Calculated properties

Q: What does DFT-PBEsol give for an ordered alloy with Mg on 1 of 16 Cu sites in Cu [Fm-3m] (neutral Cu15Mg cell of symmetry Im-3m, in tension along [110], other stresses relaxed)?
A: The true tensile stress (at 1% tensile strain) is 1.39 GPa, the true tensile stress (at 2.5% tensile strain) is 2.98 GPa, the true tensile stress (at 5% tensile strain) is 4.49 GPa, the true tensile stress (at 6.2% tensile strain) is 4.78 GPa, the true tensile stress (at 6.9% tensile strain) is 4.84 GPa and the true tensile stress (at 7.5% tensile strain) is 4.79 GPa.

Q: What does RPBE give for an ordered alloy with Se substituting for 1 of 16 Mo atoms in molybdenum [Im3̄m, cubic] (neutral Mo₁₅Se supercell, space group Pm-3m, uniaxial tension along [100], transverse stresses relaxed)?
A: The true tensile stress (at 1% tensile strain) is 2.75 GPa, the true tensile stress (at 2.5% tensile strain) is 6.56 GPa, the true tensile stress (at 5% tensile strain) is 12.3 GPa, the true tensile stress (at 7.5% tensile strain) is 16.9 GPa, the true tensile stress (at 10% tensile strain) is 20.4 GPa and the true tensile stress (at 12.5% tensile strain) is 22.0 GPa.

Q: What does DFT-PBEsol give for metallic silver [Fm3̄m, cubic] (stretched along [211], otherwise unconstrained)?
A: The true tensile stress (at 1% tensile strain) is 0.95 GPa, the true tensile stress (at 2.5% tensile strain) is 2.28 GPa, the true tensile stress (at 5% tensile strain) is 4.28 GPa and the true tensile stress (at 7.5% tensile strain) is 5.86 GPa.

Q: What does DFT-r2SCAN give for beryllium [P6₃/mmc, hexagonal] (stretched along [0001], otherwise unconstrained)?
A: The true tensile stress (at 1% tensile strain) is 3.90 GPa, the true tensile stress (at 2.5% tensile strain) is 9.53 GPa, the true tensile stress (at 5% tensile strain) is 17.0 GPa, the true tensile stress (at 7.5% tensile strain) is 20.7 GPa, the true tensile stress (at 10% tensile strain) is 23.0 GPa and the true tensile stress (at 12.5% tensile strain) is 24.4 GPa.

Task: estimate the DFT-r2SCAN result for beryllium selenide [F4̄3m, cubic] (stretched along [110], otherwise unconstrained).
Answer: true tensile stress (at 30% tensile strain) 15.2 GPa

Task: estimate the DFT-PBEsol result for cobalt metal [P6₃/mmc, hexagonal] (stretched along [101̄0], otherwise unconstrained).
Answer: true tensile stress (at 1% tensile strain) 3.08 GPa, true tensile stress (at 2.5% tensile strain) 7.40 GPa, true tensile stress (at 5% tensile strain) 13.9 GPa, true tensile stress (at 7.5% tensile strain) 19.3 GPa and true tensile stress (at 10% tensile strain) 23.7 GPa

Q: What does DFT-PBEsol give for ruthenia [P4₂/mnm, tetragonal] (rutile-type, [110] uniaxial tension, all other stress components relaxed) (remark: past the first instability in r2SCAN)?
A: The true tensile stress (at 4.4% tensile strain) is 16.8 GPa, the true tensile stress (at 5% tensile strain) is 18.6 GPa, the true tensile stress (at 6.2% tensile strain) is 21.0 GPa, the true tensile stress (at 6.9% tensile strain) is 21.3 GPa, the true tensile stress (at 7.2% tensile strain) is 21.0 GPa and the true tensile stress (at 7.5% tensile strain) is 12.9 GPa.

Q: What does RPBE give for magnesium difluoride [P4₂/mnm, tetragonal] (rutile-type, [110] uniaxial tension, all other stress components relaxed)?
A: The true tensile stress (at 1% tensile strain) is 1.47 GPa, the true tensile stress (at 2.5% tensile strain) is 3.46 GPa, the true tensile stress (at 5% tensile strain) is 6.13 GPa and the true tensile stress (at 7.5% tensile strain) is 7.99 GPa.

Q: What does DFT-PBEsol give for niobium trialuminide [I4/mmm, tetragonal] (D0₂₂ structure, uniaxial strain normal to (001), lateral dimensions fixed)?
A: The true tensile stress (at 1.2% tensile strain) is 3.30 GPa, the true tensile stress (at 3% tensile strain) is 7.86 GPa, the true tensile stress (at 6% tensile strain) is 14.4 GPa, the true tensile stress (at 9% tensile strain) is 19.8 GPa, the true tensile stress (at 12% tensile strain) is 24.0 GPa and the true tensile stress (at 15% tensile strain) is 27.1 GPa.

Task: estimate the DFT-r2SCAN result for scandium trialuminide [Pm3̄m, cubic] (L12 phase, under P = −2 GPa, tensile loading along [111], remaining stress components relaxed, stress and strain referred to the hydrostatic state).
Answer: true tensile stress (at 1% tensile strain) 1.77 GPa, true tensile stress (at 2.5% tensile strain) 4.14 GPa, true tensile stress (at 5% tensile strain) 7.38 GPa, true tensile stress (at 7.5% tensile strain) 9.87 GPa, true tensile stress (at 10% tensile strain) 11.9 GPa and true tensile stress (at 12.5% tensile strain) 13.3 GPa

Task: estimate the RPBE result for Ti₂AlN [P6₃/mmc, hexagonal] (Mn+1AXn (MAX) phase, pulled along [101̄0], remaining stress components fully relaxed).
Answer: true tensile stress (at 1% tensile strain) 2.61 GPa, true tensile stress (at 2.5% tensile strain) 6.21 GPa, true tensile stress (at 5% tensile strain) 11.2 GPa, true tensile stress (at 7.5% tensile strain) 15.0 GPa, true tensile stress (at 10% tensile strain) 17.7 GPa and true tensile stress (at 12.5% tensile strain) 19.6 GPa

Q: What does RPBE give for aluminium arsenide [F4̄3m, cubic] (uniaxial deformation normal to the (100) planes, Poisson effect suppressed)?
A: The true tensile stress (at 1.2% tensile strain) is 1.19 GPa, the true tensile stress (at 3% tensile strain) is 2.93 GPa, the true tensile stress (at 6% tensile strain) is 5.69 GPa, the true tensile stress (at 9% tensile strain) is 8.25 GPa, the true tensile stress (at 12% tensile strain) is 10.6 GPa and the true tensile stress (at 15% tensile strain) is 12.7 GPa.

Task: estimate the RPBE result for niobium(III) nitride [Fm3̄m, cubic] (constant hydrostatic P = 4 GPa, tension ∥ [111], other σ_ij relaxed, σ and ε referenced to the state under P alone) (remark: in r2SCAN the structure is unstable, or nearly so, even before it's strained).
Answer: true tensile stress (at 60% tensile strain) 90.9 GPa

Q: What does DFT-r2SCAN give for iridium monosilicide [Pnma, orthorhombic] (MnP-type, b < a < c, uniaxial tension along [100], all other stress components relaxed)?
A: The true tensile stress (at 1% tensile strain) is 3.84 GPa, the true tensile stress (at 2.5% tensile strain) is 9.18 GPa, the true tensile stress (at 3.8% tensile strain) is 13.1 GPa, the true tensile stress (at 4.4% tensile strain) is 15.0 GPa, the true tensile stress (at 5% tensile strain) is 16.7 GPa and the true tensile stress (at 5.6% tensile strain) is 18.1 GPa.

Task: estimate the RPBE result for elemental rhodium [Fm3̄m, cubic] (uniaxial deformation normal to the (110) planes, Poisson effect suppressed) (remark: past the first instability in r2SCAN).
Answer: true tensile stress (at 30% tensile strain) 29.8 GPa, true tensile stress (at 33% tensile strain) 30.0 GPa, true tensile stress (at 36% tensile strain) 30.2 GPa, true tensile stress (at 39% tensile strain) 30.3 GPa, true tensile stress (at 42% tensile strain) 30.5 GPa and true tensile stress (at 45% tensile strain) 30.5 GPa

Q: What does DFT-r2SCAN give for indium monoarsenide [F4̄3m, cubic] (constant hydrostatic P = 8 GPa, tension ∥ [100], other σ_ij relaxed, σ and ε referenced to the state under P alone) (remark: past the first instability in r2SCAN)?
A: The true tensile stress (at 32.5% tensile strain) is 17.1 GPa.

Task: estimate the DFT-r2SCAN result for BAs [F-43m] (under a constant hydrostatic pressure of 8 GPa, in tension along [100], other stresses relaxed, stress and strain counted from the hydrostatic state).
Answer: true tensile stress (at 30% tensile strain) 62.5 GPa, true tensile stress (at 32.5% tensile strain) 62.9 GPa, true tensile stress (at 35% tensile strain) 61.9 GPa and true tensile stress (at 37.5% tensile strain) 60.0 GPa

Task: estimate the RPBE result for Pt2Si [I4/mmm] (in tension along [001], other stresses relaxed).
Answer: true tensile stress (at 15% tensile strain) 19.1 GPa

Q: What does RPBE give for ceric oxide [Fm3̄m, cubic] (fluorite structure, uniaxial tension along [100], all other stress components relaxed)?
A: The true tensile stress (at 1% tensile strain) is 2.74 GPa, the true tensile stress (at 2.5% tensile strain) is 6.75 GPa and the true tensile stress (at 5% tensile strain) is 13.2 GPa.

Q: What does DFT-PBEsol give for an ordered alloy with Cu substituting for 1 of 16 W atoms in wolfram [Im3̄m, cubic] (neutral W₁₅Cu supercell, space group Pm-3m, uniaxial tension along [100], transverse stresses relaxed)?
A: The true tensile stress (at 15% tensile strain) is 22.5 GPa.

Q: What does DFT-PBEsol give for PtAl2 [Fm-3m] (fluorite-type structure, under a constant hydrostatic tension of 2 GPa, in tension along [100], other stresses relaxed, stress and strain counted from the hydrostatic state) (remark: past the first instability in r2SCAN)?
A: The true tensile stress (at 55% tensile strain) is 35.9 GPa, the true tensile stress (at 57.5% tensile strain) is 35.6 GPa and the true tensile stress (at 60% tensile strain) is 35.0 GPa.

Task: estimate the DFT-r2SCAN result for GaSb [F-43m] (in uniaxial strain normal to (111), lateral lattice held).
Answer: true tensile stress (at 1.2% tensile strain) 1.28 GPa, true tensile stress (at 3% tensile strain) 3.09 GPa, true tensile stress (at 6% tensile strain) 5.68 GPa, true tensile stress (at 9% tensile strain) 7.70 GPa, true tensile stress (at 12% tensile strain) 9.04 GPa and true tensile stress (at 15% tensile strain) 9.64 GPa

Task: estimate the RPBE result for aluminium antimonide [F4̄3m, cubic] (stretched along [100], otherwise unconstrained).
Answer: true tensile stress (at 30% tensile strain) 13.6 GPa, true tensile stress (at 32.5% tensile strain) 13.4 GPa and true tensile stress (at 35% tensile strain) 12.5 GPa

Task: estimate the DFT-r2SCAN result for RuSi [Pm-3m] (in uniaxial strain normal to (100), lateral lattice held) (remark: run without spin, though a magnetic state lies lower at the highest stress; past the first instability in r2SCAN).
Answer: true tensile stress (at 30% tensile strain) 46.6 GPa, true tensile stress (at 33% tensile strain) 47.4 GPa, true tensile stress (at 36% tensile strain) 48.1 GPa, true tensile stress (at 39% tensile strain) 48.5 GPa, true tensile stress (at 42% tensile strain) 48.6 GPa and true tensile stress (at 45% tensile strain) 48.3 GPa